According to r2SCAN+U+rVV10, the (20-1) face of alpha-CoC2O4·2H2O (top layer 2 H, then O, from the bulk band edges) has an electron affinity χ of 2.48 eV.
According to hybrid DFT (HSE06), the (110) face of Cu2CdSiTeS3 [Cm] (top layer half a layer of Cd, then Te, from the bulk band edges) has an electron affinity χ of 3.34 eV.
According to DFT (r2SCAN), the (02-21) face of Rb3H6TeO6Cl3 [R-3c] (top layer Rb (out of RbHO2), then H, O, HCl, RbCl, Cl (out of HCl) and RbHO2, from the bulk band edges) has an electron affinity χ of 2.61 eV.
At the hybrid DFT (HSE06) level, the (100) face of cesium tetrachloroaluminate [Pnma] (top layer Cl, then Cs, from the bulk band edges) shows an electron affinity χ of 0.99 eV.
According to r2SCAN+rVV10, the (011) surface of C12H16CuN4O4 [P21/c] (ending in H over 4 H (out of CH4), C (out of CH4) and C2H, from the bulk band edges) has an electron affinity χ of 2.65 eV.
According to DFT (r2SCAN), the (130) surface of CaLaCuSe2S [Cmcm] (ending in Cu over CaS, from the bulk band edges) has an electron affinity χ of 2.97 eV.
At the hybrid DFT (HSE06) level, the (100) face of Ba2InSbSe5 [Cmc21] (top layer Ba2InSbSe5, then Ba2InSbSe5, from the bulk band edges) shows an electron affinity χ of 3.28 eV.
According to hybrid DFT (HSE06), the (110) face of In2SeS2 [I41md] (top layer In, then half a layer of S and Se, from the bulk band edges) has an electron affinity χ of 3.70 eV.
At the hybrid DFT (HSE06) level, the (010) surface of SrTeO3·H2O [P21/c] (ending in O over Te, from the bulk band edges) shows an electron affinity χ of 2.03 eV.
According to DFT (r2SCAN), the (0001) face of ordered Ca2Ge0.5Si0.5 [R-3m] (top layer Ca, then Ge, from the bulk band edges) has an electron affinity χ of 2.17 eV.
At the hybrid DFT (HSE06) level, the (001) face of strontium zinc oxide [Pnma] (top layer O, then SrZn, from the bulk band edges) shows an electron affinity χ of 2.52 eV.
At the hybrid DFT (HSE06) level, the (001) surface of GdAl22O34 [P-1] (ending in GdO2 over 2 Al, from the bulk band edges) shows an electron affinity χ of 1.76 eV.
At the DFT (r2SCAN) level, the (0001) face of SrGa2Sb2O7 [R32] (top layer half a layer of O, then Sb, from the bulk band edges) shows an electron affinity χ of 3.04 eV.
According to DFT (r2SCAN), the (01-12) face of K2SrCr2O8 [R-3m] (top layer O, then K, from the bulk band edges) has an electron affinity χ of 3.94 eV.
At the hybrid DFT (HSE06) level, the (103) face of Ag3InAl2Se6 [I-4] (top layer 2 Se, then Se and 3 Al, from the bulk band edges) shows an electron affinity χ of 4.51 eV.
According to hybrid DFT (HSE06), the (11-1) surface of M'-LuTaO4 [P2/c] (ending in O over O, O and TaO, from the bulk band edges) has an electron affinity χ of 2.69 eV.
At the hybrid DFT (HSE06) level, the (110) face of perovskite strontium tantalum oxynitride [I4/mcm] (top layer O, then Ta2N2, from the bulk band edges) shows an electron affinity χ of 4.00 eV.
According to r2SCAN+U, the (01-2) face of strontium cobalt tungstate [P-1] (top layer O, then O, from the bulk band edges) has an electron affinity χ of 3.35 eV.
According to hybrid DFT (HSE06), the (010) face of strontium bismuth tantalate [Aea2] (top layer 2 O, then Ta, from the bulk band edges) has an electron affinity χ of 3.89 eV. In the lab, SrBi2Ta2O9 (Cmc21) shows an electron affinity of 3.4 eV (film, XPS).
According to DFT (r2SCAN), the (101) face of lenaite (silver iron sulfide) (top layer half a layer of S, then Fe, from the bulk band edges) has an electron affinity χ of 5.68 eV.
At the r2SCAN+rVV10 level, the (110) face of Ag2HgGeTe4 [I-4] (top layer Te, then AgHg, from the bulk band edges) shows an electron affinity χ of 5.36 eV.
According to hybrid DFT (HSE06), the (10-2) face of BiScS3 [P21/m] (top layer S, then ScS, from the bulk band edges) has an electron affinity χ of 3.96 eV.
According to hybrid DFT (HSE06), the (102) surface of GaAlN2 [I-42d] (ending in GaAlN2 over GaAlN2, from the bulk band edges) has an electron affinity χ of 2.50 eV.
According to hybrid DFT (HSE06), the (10-10) face of BaSr2Y6O12 [P-6] (top layer O, then O and Sr, from the bulk band edges) has an electron affinity χ of 1.76 eV.
At the hybrid DFT (HSE06) level, the (001) face of CaMgGe2O6 [C2/c] (top layer O, then O, O and Ge, from the bulk band edges) shows an electron affinity χ of 2.06 eV.
According to DFT (r2SCAN), the (010) surface of Mg3ZnO4 [Pmmm] (ending in Mg2O2 over MgZnO2, from the bulk band edges) has an electron affinity χ of 1.01 eV.
At the DFT (r2SCAN) level, the (100) face of full-Heusler Ru2TiSi (top layer half a layer of Ru, then TiSi, from the bulk band edges) shows an electron affinity χ of 3.17 eV.
At the hybrid DFT (HSE06) level, the (110) face of thulium nitride [Fm-3m] (top layer TmN, then TmN, from the bulk band edges) (remark: 4f levels left out) shows an electron affinity χ of 2.65 eV.
According to hybrid DFT (HSE06), the (33-1) face of Cd2ZnTe3 [Cc] (top layer Cd2ZnTe3, then Cd2ZnTe3, from the bulk band edges) has an electron affinity χ of 3.95 eV.
According to hybrid DFT (HSE06), the (01-12) face of magnesium sulfide [R3m] (top layer half a layer of S, then Mg, S, Mg and S, from the bulk band edges) has an electron affinity χ of 2.87 eV.
At the hybrid DFT (HSE06) level, the (100) face of Cu2InAlSeS3 [P1] (top layer S, then Al, from the bulk band edges) shows an electron affinity χ of 4.23 eV.
According to r2SCAN+rVV10, the (010) face of C26H28CdN4O8 [P-1] (top layer H, then half a layer of H, CH, C2ON, CH (out of CH2), H (out of CH2), C, C, C, C, H, half a layer of H, CN and H, from the bulk band edges) has an electron affinity χ of 1.68 eV.